{"formula": "BaNbP2O8", "sg": "P-3m1", "xc": "r²SCAN", "volume [Å³/atom]": 14.7}